Computed values

## an O vacancy near the interface of orthorhombic Hf0.5Zr0.5O2(100) on amorphous SiO2, 3.0 Å into the orthorhombic Hf0.5Zr0.5O2 from interface 1, at a site bonded to 2 Hf + 2 Zr
HSE06 results
remark: one site in one model; this method missed its lab check
vertical level above valence band of orthorhombic Hf0.5Zr0.5O2 (charge +1 to 0): 5.19 eV
E_relax after vertical transition (+1 → 0): 1.06 eV
vertical level above valence band of orthorhombic Hf0.5Zr0.5O2 (charge 0 to +1): 2.98 eV
E_relax after vertical transition (0 → +1): 1.16 eV
ΔQ (+1/0): 3.6 amu^½ Å